Simulation summary

Compound, System, Functional, Remark, Minimum energy thermochemically required for the reaction at 0 K [eV]
gas-phase dissociative electron attachment e⁻ + LaCl2(NHMe) → LaCl(NHMe)⁻ + Cl, -, ωB97M-V//ωB97X-D3(BJ), not checked against measurements, 4.58
gas-phase ion-pair formation e⁻ + SnCl2(NEt2) → SnCl(NEt2)⁺ + Cl⁻ + e⁻, -, r2SCAN-D4//ωB97X-D3(BJ), not checked against measurements, 6.36
the gas-phase dissociative ionization e⁻ + n-C6H14 → CH3CHCH2CH2CH2CH3⁺ + H + 2 e⁻, parent molecule: hexane, CCSD(T)//ωB97X-D3(BJ), -, 11.21
gas-phase dissociative electron attachment e⁻ + SiH3Me → SiH3⁻ + CH3, -, CCSD(T)//ωB97X-D3(BJ), not checked against measurements, 2.36
the gas-phase dissociative ionization e⁻ + ClO3F → ClO2F + O⁺ + 2 e⁻, -, PBE0-D3(BJ)//ωB97X-D3(BJ), not checked against measurements, 16.06
gas-phase dissociative ionization e⁻ + SiI(NMe2)2 → SiI(NMe2) + NMe2⁺ + 2 e⁻, -, r2SCAN-D4//ωB97X-D3(BJ), "not checked against measurements; a ground state's spin is unsure; the ion is taken intact, though it has a lower isomer", 10.65
appearance of Br⁺ from gaseous AsO2Br under electron impact (co-products: AsO2 + 2 e⁻), -, B2GP-PLYP-D3(BJ)//ωB97X-D3(BJ), not checked against measurements, 13.74
gas-phase dissociative ionization e⁻ + InCl2(NMe3) → InCl(NMe3)⁺ + Cl + 2 e⁻, -, ωB97M-V//ωB97X-D3(BJ), not checked against measurements, 10.22